Calculated properties

Zn2Ge2P3Sb (C2), -3.6% uniaxial strain along [010], other dimensions held; HSE06; lowest q = 0 optical phonon frequency ν<sub>opt</sub> (minus sign if imaginary): 78.34 1/cm
K<sub>2</sub>CdSnS<sub>4</sub> (I-4), at 1 GPa; r2SCAN; mean atomic volume: 27.6 Å³ per atom